Calculated properties

[r2SCAN] cooperite (PtS), biaxial ε_∥ = -4.5%, (100) plane: calculated band-gap energy = 0.60 eV [expt.: unstrained PtS (P42/mmc): optical gap 0.8 eV (300 K, direct)]
[LDA] Sc2ZrAuCu2Al3 (#38): calculated band-gap energy = 0.00 eV
[PBEsol] CuO (P42/mmc), +2.4% uniaxial strain along [001]: calculated band-gap energy = 0.00 eV
[HSEsol] GaAl4PSb4 (#160), ε_biax = +3% in the (0001) plane, all other strains zero: calculated band-gap energy = 0.58 eV
[HSE06] Pd5Ge2Si3 (#123), constrained to the Ru5Ge2Si3 lattice: calculated band-gap energy = 0.00 eV
[HSE06] scandium copper silicide Sc3Cu4Si2 (#189): calculated band-gap energy = 0.00 eV
[HSE03+SOC] hafnium tantalum vanadium carbide HfTa2V3C6 (#99): calculated band-gap energy = 0.00 eV
[PBEsol] yttrium nickel mercury germanide YNiHgGe2 (#119), ε_biax = +2.25% in the (001) plane, all other strains zero: calculated band-gap energy = 0.00 eV
[evGW0@r2SCAN] silver copper aluminum telluride AgCuAl2Te4 (#82): calculated band-gap energy = 2.07 eV
[PBEsol0] magnesium zinc oxide Mg5ZnO6 (#187): calculated band-gap energy = 5.01 eV
[HSE06] intermetallic V6IrAu (#200): calculated band-gap energy = 0.00 eV
[HSE06] cadmium lead oxide CdPbO3 (#148), constrained to the CdSnO3 lattice: calculated band-gap energy = 1.55 eV